Calculated properties

At the HSE06 level, monoclinic cobalt phosphoselenide in P21/c shows a formation energy of -0.50 eV per atom.